RPBE//r2SCAN+rVV10 predicts that the reaction SiH2Cl2(g) → SiH2Cl* + Cl* (dissociative adsorption; the two halves go to facing atoms of two dimer rows) at whichever two nearby dimer atoms give the lowest path (bare Ge and bare Ge) on clean Ge(001)-2×1, strained by +1.5% in its plane (2.64 nm² cell) (remark: r2SCAN+rVV10 missed its lab check on barriers) has a transition-state energy relative to the adsorbed state of 0.06 eV, a ΔE‡ measured from the infinitely separated reactants of 0.42 eV, a reverse barrier of 0.83 eV and an overall kinetic barrier (largest cumulative energy climb between any state and a later one) of 0.42 eV. ωB97M-V//r2SCAN+rVV10 gives the reaction Hacac → acac* + H* (by O-H scission, opening one of the surface's Si-N bonds; Hacac = acetylacetone (enol)) on β-Si3N4(0001) surface with OH and NH densities of 6.0 and 6.0 nm⁻², respectively (1.50 nm² cell) (remark: r2SCAN+rVV10 missed its lab check on barriers; the slab has a lower form) a ΔE‡ (from the adsorbed state) of 2.10 eV and a transition-state level, with the zero of energy at the separated reactants of 1.25 eV. rev-vdW-DF2//r2SCAN+rVV10 predicts that the reaction Si3H8(g) → SiH(SiH3)2* + H* (dissociative adsorption) at two top atoms that surface each other across a trough (bare Si and bare Si) on otherwise H-covered Si(110) (1.25 nm² cell) (remark: r2SCAN+rVV10 missed its lab check on barriers; the saddle may be that of another motion) has a transition-state energy relative to the adsorbed state of 0.01 eV, a ΔE‡ measured from the infinitely separated reactants of -0.53 eV, a reverse barrier of 2.05 eV and an overall kinetic barrier (largest cumulative energy climb between any state and a later one) of 0.01 eV. ωB97M-V//r2SCAN+rVV10 gives the reaction O-[C5H13O2Si]* + Hf(OtBu)4 → O-Hf(OtBu)3* + [C5H13O2Si]OtBu (Hf(OtBu)4 = tetrakis(tert-butoxo)hafnium) at a full inhibitor layer of trimethoxy(propyl)silane (bound by Si(nPr)(OMe)3 + H* → SiC5H13O2* + CH4O; 2.8 per nm²), less one molecule per cell, on OH-terminated amorphous SiO2 (4.1 OH nm⁻²) (1.45 nm² cell) (remark: not checked against measurements; an unconfirmed saddle; crowded by its periodic images; one patch of a glass that a learned potential made; the slab has a lower form) a ΔE‡ (from the adsorbed state) of 2.01 eV. r2SCAN+rVV10 predicts that the reaction Ge2H6(g) → Ge2H5* + H* (dissociative adsorption) at the two atoms of one dimer (bare Ge and bare Ge) on clean Si(001)-2x1 (2.36 nm² cell) (remark: this method missed its lab check on barriers; a barrierless path may exist) has a transition-state energy relative to the adsorbed state of 0.56 eV, a ΔE‡ measured from the infinitely separated reactants of -0.15 eV, a reverse barrier of 1.99 eV and an overall kinetic barrier (largest cumulative energy climb between any state and a later one) of 0.56 eV.